Calculations on PoSn (F-43m) with rVV10 yield a computed band gap Eg of 0.00 eV.